Computed values

## TaWSe4 (P-6m2), neutral Se vacancy (next to 3 Ta), 24-atom cell, from the pure elements
DFT (PBE) results
remark: doubtful: it includes the strain energy of another functional's geometry
defect formation energy: 2.46 eV

## Al$_3$Ga$_2$P$_3$As$_2$ (Imm2, orthorhombic), neutral antisite Ga on the Al sublattice ($\mathrm{Ga_{Al}}$) (site 2 of 2), 30-site supercell, all Δμ = 0 relative to the elemental phases
DFT (PBE) results
defect formation energy: 0.35 eV

## MgSn5O6 (Cm), neutral O vacancy (site 2 of 3), 36-atom cell, from the pure elements
PBE+D3(BJ) results
defect formation energy: 4.26 eV

## ordered CoGe$_{0.25}$Si$_{0.75}$ (R3, rhombohedral), neutral antisite Ge on the Si sublattice ($\mathrm{Ge_{Si}}$), 32-site supercell, all Δμ = 0 relative to the elemental phases
MACE-MPA-0 (machine-learned potential) results
defect formation energy: 0.88 eV

## CuPt-ordered InGaAs2 (R3m), neutral As-on-In antisite, 28-atom cell, from the pure elements
DFT (PBEsol) results
defect formation energy: 1.50 eV

## ReNa$_5$O$_6$ (C2/m, monoclinic), neutral O vacancy ($\mathrm{V_{O}}$) (site 2 of 2), 36-site supercell, all Δμ = 0 relative to the elemental phases
DFT (PBE) results
defect formation energy: 4.44 eV

## ordered CdSe$_{0.5}$S$_{0.5}$ (P-4m2, tetragonal), neutral antisite S on the Se sublattice ($\mathrm{S_{Se}}$), 32-site supercell, all Δμ = 0 relative to the elemental phases
PET-MAD-S 1.6 (machine-learned potential) results
defect formation energy: -0.13 eV

## ordered Si$_{1.5}$Ge$_{0.5}$C (Pmm2, orthorhombic), neutral C vacancy ($\mathrm{V_{C}}$) (site 2 of 3), 24-site supercell, all Δμ = 0 relative to the elemental phases
MACE-MPA-0 (machine-learned potential) results
defect formation energy: 1.57 eV